## magnesite (MgCO3) (R-3c)
HSE06@PBE results
calculated band gap: 7.17 eV